## Gd2S3-type Y2O3 (space group Pnma), Cl on O's site, site 4c at 0.03 0.25 0.39
r2SCAN with HSE06 band edges results
(+1/0) defect level above the top of the valence band: 4.26 eV
(+1/0) defect level below the bottom of the conduction band: 0.02 eV